Calculated properties

Formula	Symmetry	Case	Theory	γ_surf [J m⁻²]
cubic platinum disulfide (001)	Fd-3m, cubic	d_slab = 5.0 Å	DFT-PBEsol	0.81